With r2SCAN meta-GGA, we obtain for O-site N with added F close to the a-Al2O3/a-InGaZnO4 interface (d_int = 6.5 Å (in a-InGaZnO4, from interface #1)) (remark: one site in one model; includes a wider rearrangement of the stack; an unsure charge correction; its depth differs with its charge; not checked against measurements) a F dissociation energy to interstitial F 6.3 Å into a-InGaZnO4, EF at the VBM of a-InGaZnO4 of 1.68 eV.